r2SCAN+SOC predicts that the LaY5Al4(110) surface in P4/mmm, No. 123 (10.0 Å slab) has a work function Φ of 3.26 eV.
GGA-PBEsol predicts that neutral O at an interstitial site (O_{i}) in CuMn2InSe4 in I-42m, No. 121 (32-atom simulation cell) has a maximum atomic displacement in the host lattice of 0.543 Å.